formula & space group & functional & result \\
\hline
C8H4K2O4 & P21/c & r²SCAN+rVV10 & pressure coefficient of the band gap dE_g/dP -32.7 meV/GPa; calculated dE_g/d ln V 0.69 eV; calculated change in the smallest direct energy gap per unit volumetric strain 0.60 eV; bulk modulus B 21.2 GPa \\
AgZnNiF6 & C2/c & r²SCAN+U & pressure coefficient of the band gap dE_g/dP -31.0 meV/GPa; calculated dE_g/d ln V 2.28 eV; calculated change in the smallest direct energy gap per unit volumetric strain 2.40 eV; relative change in magnetic moment per unit volumetric strain, (dM/M)/(dV/V) 0.02; bulk modulus B 73.5 GPa \\
Ba5Co5O13Cl & C2/m & r²SCAN+U & pressure coefficient of the band gap dE_g/dP -18.3 meV/GPa; calculated dE_g/d ln V 2.00 eV; calculated change in the smallest direct energy gap per unit volumetric strain 1.85 eV; relative change in magnetic moment per unit volumetric strain, (dM/M)/(dV/V) 1.11; bulk modulus B 109 GPa \\
Al4GeO8 & C2/m & r2SCAN meta-GGA & pressure coefficient of the band gap dE_g/dP 48.1 meV/GPa; calculated dE_g/d ln V -8.89 eV; calculated change in the smallest direct energy gap per unit volumetric strain -8.96 eV; bulk modulus B 185 GPa \\
C6H12N2S2 & P2_1/c, no. 14 & r²SCAN+rVV10 & pressure coefficient of the band gap dE_g/dP -9.4 meV/GPa; calculated dE_g/d ln V 0.14 eV; calculated change in the smallest direct energy gap per unit volumetric strain 0.35 eV; bulk modulus B 14.5 GPa \\
MgNbVO6 & P42nm & r2SCAN meta-GGA & pressure coefficient of the band gap dE_g/dP 5.8 meV/GPa; calculated dE_g/d ln V -1.06 eV; bulk modulus B 183 GPa \\
Al2Zn3SeS5 & R3, no. 146 & r2SCAN meta-GGA & pressure coefficient of the band gap dE_g/dP 93.0 meV/GPa; calculated dE_g/d ln V -4.94 eV; calculated change in the smallest direct energy gap per unit volumetric strain -4.93 eV; bulk modulus B 53.1 GPa \\
Sc5La3O12 & Ia-3d, no. 230 & r2SCAN meta-GGA & pressure coefficient of the band gap dE_g/dP -4.1 meV/GPa; calculated dE_g/d ln V 0.55 eV; calculated change in the smallest direct energy gap per unit volumetric strain 0.55 eV; bulk modulus B 135 GPa \\
LaS2 & Pnma, no. 62 & r2SCAN meta-GGA & pressure coefficient of the band gap dE_g/dP -35.1 meV/GPa; calculated dE_g/d ln V 2.49 eV; calculated change in the smallest direct energy gap per unit volumetric strain 3.58 eV; bulk modulus B 70.9 GPa \\
Ca3Hf3MoN8 & R-3m & r2SCAN meta-GGA & pressure coefficient of the band gap dE_g/dP -6.7 meV/GPa; calculated dE_g/d ln V 1.14 eV; calculated change in the smallest direct energy gap per unit volumetric strain 1.14 eV; bulk modulus B 169 GPa \\
Y2SrK7B15O30 & R32, no. 155 & r2SCAN meta-GGA & pressure coefficient of the band gap dE_g/dP 64.7 meV/GPa; calculated dE_g/d ln V -2.99 eV; calculated change in the smallest direct energy gap per unit volumetric strain -2.40 eV; bulk modulus B 46.2 GPa \\
Sr2BiScO6 & P21/c & r2SCAN meta-GGA & pressure coefficient of the band gap dE_g/dP 49.4 meV/GPa; calculated dE_g/d ln V -6.98 eV; calculated change in the smallest direct energy gap per unit volumetric strain -6.95 eV; bulk modulus B 141 GPa \\
Cr2HgS4 & Fd-3m, no. 227 & r2SCAN meta-GGA & pressure coefficient of the band gap dE_g/dP -21.4 meV/GPa; calculated dE_g/d ln V 1.90 eV; calculated change in the smallest direct energy gap per unit volumetric strain 2.13 eV; relative change in magnetic moment per unit volumetric strain, (dM/M)/(dV/V) 0.39; bulk modulus B 88.7 GPa \\
Tl3VF6 & R-3m & r²SCAN+U & pressure coefficient of the band gap dE_g/dP -8.6 meV/GPa; calculated dE_g/d ln V 0.24 eV; calculated change in the smallest direct energy gap per unit volumetric strain 0.10 eV; relative change in magnetic moment per unit volumetric strain, (dM/M)/(dV/V) 0.01; bulk modulus B 28.1 GPa \\
GePO4F & Pnma, no. 62 & r2SCAN meta-GGA & pressure coefficient of the band gap dE_g/dP 74.6 meV/GPa; calculated dE_g/d ln V -6.42 eV; calculated change in the smallest direct energy gap per unit volumetric strain -6.42 eV; bulk modulus B 86.0 GPa \\
LaYF6 & P42/m & r2SCAN meta-GGA & pressure coefficient of the band gap dE_g/dP 60.5 meV/GPa; calculated dE_g/d ln V -3.18 eV; calculated change in the smallest direct energy gap per unit volumetric strain -3.18 eV; bulk modulus B 52.5 GPa \\